{"formula": "Ca2AlTaO6", "sg": "Fm-3m, no. 225", "xc": "HSEsol", "theoretical band gap [eV]": 5.1}
{"formula": "ScVO4", "sg": "P2/c", "xc": "r2SCAN meta-GGA", "remark": "doubtful", "hole mass (harmonic mean over directions) [m_e]": 1.450}
{"formula": "SrCuIn", "sg": "C2/m, no. 12", "xc": "r2SCAN meta-GGA", "formation energy [eV per atom]": -0.3}
{"formula": "Sn4Si3C", "sg": "P3m1, no. 156", "case": "biaxial ε_∥ = +2.25%, (0001) plane", "xc": "r2SCAN meta-GGA", "remark": "without LO-TO splitting", "highest zone-center phonon frequency [cm⁻¹]": 534}
{"formula": "YAgOSe", "sg": "R-3m", "xc": "DFT (PBEsol)", "remark": "without LO-TO splitting", "highest zone-center phonon frequency [cm⁻¹]": 475}
{"formula": "ScInN2", "sg": "P3m1", "case": "-4.5% uniaxial strain along [1-100]", "xc": "DFT-LDA", "energy relative to the unstrained cell [meV/atom]": 12.12, "uniaxial stress, positive in tension [GPa]": -5.627}
{"formula": "SrY2Te4", "sg": "P2/m, no. 10", "xc": "GAM", "bulk modulus [GPa]": 27}
{"formula": "In2AlGaB2N6", "sg": "P1", "case": "at 4.5 GPa", "xc": "DFT (PBEsol)", "lowest optical phonon at the zone centre (negative if imaginary) [cm⁻¹]": 116.2, "mean electronic relative permittivity": 5.892, "long-wavelength refractive index (mean over directions)": 2.427}
{"formula": "HfZr4Ag", "sg": "P4/mmm", "xc": "HSE06 hybrid DFT", "density of states within about 0.2 eV of the Fermi level [states/eV per atom]": 0.874}
{"formula": "HfTiZnIn", "sg": "P4mm, no. 99", "case": "(001) in-plane biaxial strain of +2.4%, no out-of-plane cell relaxation", "xc": "HSE06 hybrid DFT", "remark": "doubtful: differences from other cells or methods may come from unequal k-meshes, smearings or other settings", "lowest optical phonon at the zone centre (negative if imaginary) [cm⁻¹]": 91.22}
{"formula": "Cd4SnSe5", "sg": "I4/mmm, no. 139", "case": "+2% strain along [110], no Poisson relaxation", "xc": "HISS", "theoretical band gap [eV]": 0.0}
{"formula": "WNi6In", "sg": "P4/mmm, no. 123", "xc": "HSE06 hybrid DFT", "density of states within about 0.2 eV of the Fermi level [states/eV per atom]": 0.594}